Simulation summary

formula & case & method & remark & result \\
\hline
non-crystalline N-Si (42.9 at.% Si, balance N) & Rh_Si defect, site-averaged, EF at VBM, μ from fcc Rh and elemental Si & DFT-r2SCAN & the same calculation in HSE06 failed its lab check in oxides; a learned potential made the glass & defect formation energy E_f in the +1 charge state 4.95 eV; defect formation energy E_f in the 0 charge state 5.17 eV; defect formation energy E_f in the -1 charge state 6.14 eV; defect formation energy E_f in the -2 charge state 7.82 eV; defect formation energy E_f in the -3 charge state 10.17 eV \\
non-crystalline O₀.₆₂₅Al₀.₂₅Hf₀.₁₂₅ & Sn_Hf defect, site-mean value, EF = 0 eV relative to the VBM, reservoirs gray Sn (α phase) and close-packed hexagonal Hf & DFT-r2SCAN & the same calculation in HSE06 failed its lab check; a learned potential made the glass & defect formation energy E_f in the +1 charge state 6.01 eV; defect formation energy E_f in the 0 charge state 6.22 eV; defect formation energy E_f in the -1 charge state 9.68 eV; defect formation energy E_f in the -2 charge state 12.48 eV \\
non-crystalline O₀.₆Y₀.₄ & Cl_O defect, site mean, εF = ε_VBM, chemical potentials taken from the total energies of the Cl₂ and O₂ molecules & DFT-HSE06 & this method failed its lab check; a learned potential made the glass; the carrier often lies away from the defect & defect formation energy E_f in the 0 charge state 3.68 eV; defect formation energy E_f in the -1 charge state 8.31 eV \\
non-crystalline O₀.₆₆₆₇Ti₀.₃₃₃₃ & Clᵢ defect, mean of the individual site values, EF at the valence band top, Δμ = 0 relative to the Cl₂ molecule & DFT-HSE06 & this method failed its lab check; a learned potential made the glass & defect formation energy E_f in the +1 charge state -0.41 eV; defect formation energy E_f in the 0 charge state 2.19 eV; defect formation energy E_f in the -1 charge state 3.54 eV \\
non-crystalline O₀.₆La₀.₄ & B_La defect, mean over sites, Fermi level at the valence band's top, against α-rhombohedral B and double hcp La & DFT-r2SCAN & the same calculation in HSE06 failed its lab check; a learned potential made the glass & defect formation energy E_f in the +1 charge state 2.32 eV; defect formation energy E_f in the 0 charge state 2.47 eV; defect formation energy E_f in the -1 charge state 5.70 eV \\
non-crystalline O₀.₆₆₆₇Hf₀.₁₆₆₇Si₀.₁₆₆₇ & Sb_Hf defect, site-averaged, EF at the VBM, relative to rhombohedral Sb and hcp Hf & DFT-r2SCAN & the same calculation in HSE06 failed its lab check; a learned potential made the glass & defect formation energy E_f in the +1 charge state 6.04 eV; defect formation energy E_f in the 0 charge state 8.02 eV; defect formation energy E_f in the -1 charge state 9.42 eV \\
amorphous ZrO2 & interstitial O, mean over sites, Fermi level at the valence band's top, against O2 molecules & DFT-HSE06 & this method failed its lab check; a learned potential made the glass & defect formation energy E_f in the +1 charge state -0.58 eV; defect formation energy E_f in the 0 charge state 0.70 eV; defect formation energy E_f in the -1 charge state 3.11 eV; defect formation energy E_f in the -2 charge state 4.54 eV \\
non-crystalline O₀.₅₇₁₄In₀.₁₄₂₉Ga₀.₁₄₂₉Zn₀.₁₄₂₉ & Na_Zn defect, site-averaged, EF at the VBM, referenced to bcc Na and hcp Zn & DFT-r2SCAN & the same calculation in HSE06 failed its lab check; a learned potential made the glass & defect formation energy E_f in the 0 charge state 1.40 eV; defect formation energy E_f in the -1 charge state 1.55 eV \\